Task: estimate the r²SCAN+rVV10+SOC result for Pt replacing Al (next to 2 Co and 6 Ru) in Al3CoRu2 (space group Fmmm) (1 in 12) (remark: doubtful).
Answer: substitution energy E_sub 1.75 eV